First-principles data

* SnCoRh₂ (I4/mmm): PBEsol lattice parameter a 3.995 Å, cell length c 7.137 Å, ρ 11.18 g/cm3, mean nearest-neighbour distance 2.679 Å, minimum distance between any two atoms 2.679 Å [expt.: a = 4.114, c = 6.906 Å (tetragonal, 293 K)]